Calculated properties

* C DB backed by three Si atoms near the 4H-SiC(0001)/Al2O3 interface, 1.0 Å into the 4H-SiC from interface 2, the C face, (000-1), of 4H-SiC against Al2O3, total charge +1, reaction: among the atoms of C-H + H in a bond of the channel, a step that breaks C-Si, C-H and Si-H and forms C-H, C-Si and O-Al: r²SCAN (remark: one path at one site in one model; the same calculation in HSE06 missed its lab check) energy of the initial state relative to the neutral dangling bond alone, H2 in the gas and a hole at the valence edge of 4H-SiC -1.57 eV, energy of the final state relative to the neutral dangling bond alone, H2 in the gas and a hole at the valence edge of 4H-SiC -1.10 eV
* near-interface Si dangling bond with three C back-bonds at nitrided SiO2 on polar-face 4H-SiC, 0.7 Å into the 4H-SiC from interface 1, the Si face, (0001), of 4H-SiC against nitrided SiO2, total charge +1, reaction: Si-H + H on an anion → bare Si + H2: r²SCAN (remark: one path at one site in one model; the same calculation in HSE06 missed its lab check) energy of the initial state relative to the neutral dangling bond alone, H2 in the gas and a hole at the valence edge of 4H-SiC -2.24 eV, energy of the transition state relative to the neutral dangling bond alone, H2 in the gas and a hole at the valence edge of 4H-SiC -1.16 eV, energy of the final state relative to the neutral dangling bond alone, H2 in the gas and a hole at the valence edge of 4H-SiC -1.24 eV